First-principles data

Crystal	Case	Theory	Complex binding energy for Si$_{\mathrm{Hf}}^{×}$ + V$_{\mathrm{O}}^{••}$ → (Si$_{\mathrm{Hf}}$-V$_{\mathrm{O}}$)$^{••}$ (positive if bound) [eV]	Complex binding energy for Si$_{\mathrm{Hf}}^{×}$ + V$_{\mathrm{O}}^{×}$ → (Si$_{\mathrm{Hf}}$-V$_{\mathrm{O}}$)$^{×}$ (positive if bound) [eV]	Complex binding energy for Si$_{\mathrm{Hf}}$′ + V$_{\mathrm{O}}^{×}$ → (Si$_{\mathrm{Hf}}$-V$_{\mathrm{O}}$)′ (positive if bound) [eV]
monoclinic hafnium(IV) oxide	defect pair of silicon substituting for hafnium and an oxygen vacancy	PBE0	1.20	0.82	0.99